VO(S2O7)(SO4) (space group P-1, #2) by r²SCAN+rVV10 -> average atomic basin volume of vanadium from Bader analysis 6.7 Å^3, average atomic basin volume of sulfur from Bader analysis 3.7 Å^3, average atomic basin volume of oxygen from Bader analysis 15.0 Å^3
Pt4Cu3Ga (space group I4/mmm, #139) by r²SCAN -> average atomic basin volume of platinum from Bader analysis 17.3 Å^3, average atomic basin volume of copper from Bader analysis 10.1 Å^3, average atomic basin volume of gallium from Bader analysis 10.0 Å^3
Ti2TaPt5 (space group Ibam, #72) by r²SCAN -> average atomic basin volume of titanium from Bader analysis 9.2 Å^3, average atomic basin volume of tantalum from Bader analysis 12.2 Å^3, average atomic basin volume of platinum from Bader analysis 19.0 Å^3
Hf6NbZn5 (space group Immm, #71) by r²SCAN -> average atomic basin volume of hafnium from Bader analysis 16.7 Å^3, average atomic basin volume of niobium from Bader analysis 21.6 Å^3, average atomic basin volume of zinc from Bader analysis 19.2 Å^3
Sr2GaGeTe5 (space group Cmc21, #36) by r²SCAN+rVV10 -> average atomic basin volume of strontium from Bader analysis 20.3 Å^3, average atomic basin volume of gallium from Bader analysis 17.6 Å^3, average atomic basin volume of germanium from Bader analysis 20.2 Å^3, average atomic basin volume of tellurium from Bader analysis 41.2 Å^3
Ti5Sb3N (space group P63/mcm, #193) by r²SCAN -> average atomic basin volume of titanium from Bader analysis 11.1 Å^3, average atomic basin volume of antimony from Bader analysis 27.8 Å^3, average atomic basin volume of nitrogen from Bader analysis 11.6 Å^3
La2IrGa2 (space group C2/m, #12) by r²SCAN -> average atomic basin volume of lanthanum from Bader analysis 24.1 Å^3, average atomic basin volume of iridium from Bader analysis 26.8 Å^3, average atomic basin volume of gallium from Bader analysis 22.7 Å^3
Cs3AcBi2Te6 (space group C2/m, #12) by r²SCAN+rVV10 -> average atomic basin volume of cesium from Bader analysis 41.2 Å^3, average atomic basin volume of bismuth from Bader analysis 27.2 Å^3, average atomic basin volume of actinium from Bader analysis 28.0 Å^3, average atomic basin volume of tellurium from Bader analysis 49.9 Å^3
Cu3Pt3Te8 (space group R-3m, #166) by r²SCAN+rVV10 -> average atomic basin volume of copper from Bader analysis 15.8 Å^3, average atomic basin volume of platinum from Bader analysis 20.4 Å^3, average atomic basin volume of tellurium from Bader analysis 29.1 Å^3
YPdPt4 (space group P-6m2, #187) by r²SCAN -> average atomic basin volume of yttrium from Bader analysis 15.2 Å^3, average atomic basin volume of palladium from Bader analysis 16.2 Å^3, average atomic basin volume of platinum from Bader analysis 19.1 Å^3
K3CaCr2Cl9 (space group P-3m1, #164) by r²SCAN+U+rVV10 -> average atomic basin volume of potassium from Bader analysis 23.3 Å^3, average atomic basin volume of calcium from Bader analysis 12.2 Å^3, average atomic basin volume of chromium from Bader analysis 10.8 Å^3, average atomic basin volume of chlorine from Bader analysis 31.3 Å^3
CeGdCu2O2Te2 (space group P4mm, #99) by r²SCAN -> average atomic basin volume of cerium from Bader analysis 19.0 Å^3, average atomic basin volume of gadolinium from Bader analysis 16.3 Å^3, average atomic basin volume of copper from Bader analysis 14.5 Å^3, average atomic basin volume of oxygen from Bader analysis 13.1 Å^3, average atomic basin volume of tellurium from Bader analysis 32.8 Å^3
orthorhombic silver indium disulfide by r²SCAN -> average atomic basin volume of silver from Bader analysis 22.8 Å^3, average atomic basin volume of indium from Bader analysis 19.0 Å^3, average atomic basin volume of sulfur from Bader analysis 28.4 Å^3
Sr8CuZn2 (space group P-1, #2) by r²SCAN -> average atomic basin volume of strontium from Bader analysis 35.3 Å^3, average atomic basin volume of copper from Bader analysis 69.0 Å^3, average atomic basin volume of zinc from Bader analysis 68.7 Å^3
Sc3RhSi3 (space group C2/m) by r²SCAN -> average atomic basin volume of scandium from Bader analysis 11.6 Å^3, average atomic basin volume of rhodium from Bader analysis 21.0 Å^3, average atomic basin volume of silicon from Bader analysis 21.9 Å^3
Ti6Pd5Au (space group Cmmm, #65) by r²SCAN -> average atomic basin volume of titanium from Bader analysis 10.9 Å^3, average atomic basin volume of palladium from Bader analysis 20.0 Å^3, average atomic basin volume of gold from Bader analysis 22.5 Å^3
HfCrB2 (space group Amm2, #38) by r²SCAN -> average atomic basin volume of hafnium from Bader analysis 12.0 Å^3, average atomic basin volume of chromium from Bader analysis 10.9 Å^3, average atomic basin volume of boron from Bader analysis 9.5 Å^3
MgMn2B6 (space group Immm, #71) by r²SCAN -> average atomic basin volume of magnesium from Bader analysis 5.8 Å^3, average atomic basin volume of manganese from Bader analysis 9.1 Å^3, average atomic basin volume of boron from Bader analysis 9.3 Å^3
Ra2HIO6 (space group Cm, #8) by r²SCAN -> average atomic basin volume of radium from Bader analysis 26.9 Å^3, average atomic basin volume of hydrogen from Bader analysis 2.5 Å^3, average atomic basin volume of iodine from Bader analysis 8.6 Å^3, average atomic basin volume of oxygen from Bader analysis 15.5 Å^3
Ag5Bi2Br12 (space group P-1) by r²SCAN+rVV10 -> average atomic basin volume of silver from Bader analysis 19.9 Å^3, average atomic basin volume of bismuth from Bader analysis 21.8 Å^3, average atomic basin volume of bromine from Bader analysis 33.9 Å^3
Ba3AlBi3 (space group Cmce, #64) by r²SCAN+rVV10 -> average atomic basin volume of barium from Bader analysis 31.9 Å^3, average atomic basin volume of aluminum from Bader analysis 13.4 Å^3, average atomic basin volume of bismuth from Bader analysis 57.7 Å^3
Sc5PtAl4 (space group P4/mmm, #123) by r²SCAN -> average atomic basin volume of scandium from Bader analysis 12.0 Å^3, average atomic basin volume of platinum from Bader analysis 27.6 Å^3, average atomic basin volume of aluminum from Bader analysis 25.2 Å^3
half-Heusler TiCoAs (space group F-43m, #216) by r²SCAN -> average atomic basin volume of titanium from Bader analysis 10.0 Å^3, average atomic basin volume of cobalt from Bader analysis 13.4 Å^3, average atomic basin volume of arsenic from Bader analysis 19.8 Å^3
Sr3Sb2O (space group Pbam, #55) by r²SCAN+rVV10 -> average atomic basin volume of strontium from Bader analysis 20.2 Å^3, average atomic basin volume of antimony from Bader analysis 46.6 Å^3, average atomic basin volume of oxygen from Bader analysis 19.6 Å^3
BaSi2O5 (space group Pnma) by r²SCAN -> average atomic basin volume of barium from Bader analysis 25.3 Å^3, average atomic basin volume of silicon from Bader analysis 2.8 Å^3, average atomic basin volume of oxygen from Bader analysis 17.8 Å^3
Rb2CuBr2Cl2 (space group Cmce, #64) by r²SCAN+U+rVV10 -> average atomic basin volume of rubidium from Bader analysis 27.7 Å^3, average atomic basin volume of copper from Bader analysis 11.3 Å^3, average atomic basin volume of bromine from Bader analysis 41.8 Å^3, average atomic basin volume of chlorine from Bader analysis 26.7 Å^3
Tl3RuCl7 (space group Cm, #8) by r²SCAN+rVV10 -> average atomic basin volume of thallium from Bader analysis 30.6 Å^3, average atomic basin volume of ruthenium from Bader analysis 12.7 Å^3, average atomic basin volume of chlorine from Bader analysis 28.5 Å^3
Ag2CdSiSe4 (space group I-42m, #121) by r²SCAN+rVV10 -> average atomic basin volume of silver from Bader analysis 23.3 Å^3, average atomic basin volume of cadmium from Bader analysis 22.1 Å^3, average atomic basin volume of silicon from Bader analysis 8.9 Å^3, average atomic basin volume of selenium from Bader analysis 31.2 Å^3
Tl2BaTa2O7 (space group I4/mmm, #139) by r²SCAN -> average atomic basin volume of thallium from Bader analysis 27.4 Å^3, average atomic basin volume of barium from Bader analysis 20.3 Å^3, average atomic basin volume of tantalum from Bader analysis 9.1 Å^3, average atomic basin volume of oxygen from Bader analysis 13.3 Å^3
Y3AgZn8 (space group R3m) by r²SCAN -> average atomic basin volume of yttrium from Bader analysis 16.4 Å^3, average atomic basin volume of silver from Bader analysis 22.0 Å^3, average atomic basin volume of zinc from Bader analysis 18.1 Å^3
Ca3ZnAl (space group Cmcm) by r²SCAN -> average atomic basin volume of calcium from Bader analysis 18.1 Å^3, average atomic basin volume of zinc from Bader analysis 42.0 Å^3, average atomic basin volume of aluminum from Bader analysis 46.9 Å^3
Sc8Co2Bi (space group C2/m, #12) by r²SCAN -> average atomic basin volume of scandium from Bader analysis 15.7 Å^3, average atomic basin volume of cobalt from Bader analysis 35.3 Å^3, average atomic basin volume of bismuth from Bader analysis 44.6 Å^3